{"compound": "GaAl2PAs2", "space_group": "I-4m2", "system": "+3% biaxial strain in the (001) plane", "method": "PBE", "out-of-plane strain ε⊥ for the (001) orientation [%]": -2.897}
{"compound": "Ba2HfPbO6", "space_group": "#123", "system": "+1% biaxial strain in the (001) plane", "method": "PBE", "out-of-plane strain ε⊥ for the (001) orientation [%]": -0.543}
{"compound": "TiTa2Nb2Ru5", "space_group": "#123", "system": "+1.5% biaxial strain in the (001) plane", "method": "r2SCAN", "out-of-plane strain ε⊥ for the (001) orientation [%]": -1.703}
{"compound": "Cd2PtZn", "space_group": "#123", "system": "-2.4% biaxial strain in the (001) plane", "method": "PBEsol", "out-of-plane strain ε⊥ for the (001) orientation [%]": 2.921}